DFT-HSE06 gives NaLiMgSiS4 (Pc) (temperature: 300) a lattice thermal conductivity along c at 300 K by the Boltzmann equation in HSE06 of 3.85 W/(m K). DFT-HSE06 gives KGa5SnP6 (R3m) (temperature: 300) a lattice thermal conductivity along c at 300 K by the Boltzmann equation in HSE06 of 2.82 W/(m K).